* amorphous SiO2 with 4.1×10¹⁴ OH/cm², reaction O-H* + Ru(dmpd)2 → O-Ru(dmpd)* + Hdmpd (Ru(dmpd)2 = bis(2,4-dimethylpentadienyl)ruthenium) at a full inhibitor layer of bis(dimethylamino)dimethylsilane (bound by SiMe2(NMe2)2 + H* → SiC4H12N* + C2H7N; 2.1 per nm²), 1.45 nm² cell: HSE06-D3(BJ)//r2SCAN+rVV10 (remark: not checked against measurements; from a constrained structure, not a true saddle; one patch of a glass that a learned potential made; the slab has a lower form) transition-state energy relative to the separated reactants 1.11 eV, activation energy from the adsorbed state 2.03 eV, change in transition-state energy due to the inhibitor (inhibited − uninhibited, most favorable site on each) 0.93 eV
* amorphous Si3N4 film surface with NH2 and NH site densities of 4.3 and 4.3 nm⁻², respectively, reaction N-H* + WCl5 → N-WCl4* + HCl at a full inhibitor layer of acetylacetone (enol) (bound by Hacac + NH2* → C5H7O2* + NH3; 3.4 per nm²), 1.16 nm² cell: HSE06-D3(BJ)//r2SCAN+rVV10 (remark: not checked against measurements; a structure isn't fully relaxed; from a constrained structure, not a true saddle; its edge-sharing tetrahedra may be unusually reactive; one patch of a glass that a learned potential made; other bonds change too; the slab has a lower form) transition-state energy relative to the separated reactants 2.81 eV, activation energy from the adsorbed state 4.47 eV, change in transition-state energy due to the inhibitor (inhibited − uninhibited, most favorable site on each) 4.58 eV
* amorphous HfO2 with 6.7 OH per nm², reaction MoCl5 → MoCl4* + Cl* at a full inhibitor layer of butylphosphonic acid (bound by BuPO3H2 + OH* → PC4H10O3* + H2O; 3.3 per nm²), 1.19 nm² cell: r2SCAN+rVV10 (remark: not checked against measurements; an unconfirmed saddle; one patch of a glass that a learned potential made) transition-state energy relative to the separated reactants 0.37 eV, activation energy from the adsorbed state 0.95 eV, change in transition-state energy due to the inhibitor (inhibited − uninhibited, most favorable site on each) 2.95 eV
* clean TiN(100), reaction [C5H4N]* + MoF6 → F* + [C5H4N]MoF5* at a full inhibitor layer of pyridine (bound by pyridine → C5H4N* + ½ H2; 4.5 per nm²), 1.78 nm² cell: rev-vdW-DF2//r2SCAN+rVV10 (remark: not checked against measurements; from a constrained structure, not a true saddle; the top may be a constrained point on the way into the layer) transition-state energy relative to the separated reactants 0.87 eV
* bare Ru(0001), reaction Ta(NtBu)(NMe2)3 → C10H26N4Ta* + H* (by C-H scission; Ta(NtBu)(NMe2)3 = (tert-butylimido)tris(dimethylamido)tantalum) at a full inhibitor layer of (dimethylamino)trimethylsilane (bound by SiMe3(NMe2) → SiC5H14N* + ½ H2; 1.9 per nm²), 1.57 nm² cell: optB88-vdW//r2SCAN+rVV10 (remark: not checked against measurements; an unconfirmed saddle; the inhibitors move aside, over an unknown barrier) transition-state energy relative to the separated reactants 0.52 eV, activation energy from the adsorbed state 1.18 eV, change in transition-state energy due to the inhibitor (inhibited − uninhibited, most favorable site on each) 3.19 eV
* amorphous Al2O3 with 7.2×10¹⁴ OH/cm², reaction O-H* + MoCp2H2 → O-MoH2(C5H5)* + CpH (MoCp2H2 = bis(cyclopentadienyl)dihydridomolybdenum) at a full inhibitor layer of aniline (bound by aniline + OH* → C6H6N* + H2O; 4.5 per nm²), less one molecule per cell,, 1.11 nm² cell: optB88-vdW//r2SCAN+rVV10 (remark: not checked against measurements; from a constrained structure, not a true saddle; one patch of a glass that a learned potential made; the slab has a lower form) transition-state energy relative to the separated reactants 5.25 eV, activation energy from the adsorbed state 6.07 eV, change in transition-state energy due to the inhibitor (inhibited − uninhibited, most favorable site on each) 4.93 eV
* pristine W(110), reaction HfCl4 → HfCl3* + Cl* at a full inhibitor layer of acetylacetone (enol) (bound by Hacac → C5H7O2* + ½ H2; 2.7 per nm²), less one molecule per cell,, 1.48 nm² cell: rev-vdW-DF2//r2SCAN+rVV10 (remark: not checked against measurements) transition-state energy relative to the separated reactants -2.47 eV, activation energy from the adsorbed state 0.10 eV, change in transition-state energy due to the inhibitor (inhibited − uninhibited, most favorable site on each) 0.15 eV, energy change of reaction from isolated reactants to adsorbed products -2.53 eV
* bare Mo(110), reaction [CH3O3S]* + MoO2Cl2 → Cl* + [CH3O3S]MoO2Cl* at a full inhibitor layer of methanesulfonic acid (bound by MeSO3H → CH3SO3* + ½ H2; 5.9 per nm²), 1.54 nm² cell: optB88-vdW//r2SCAN+rVV10 (remark: not checked against measurements; the top may be a constrained point on the way into the layer) transition-state energy relative to the separated reactants 0.99 eV, activation energy from the adsorbed state 1.95 eV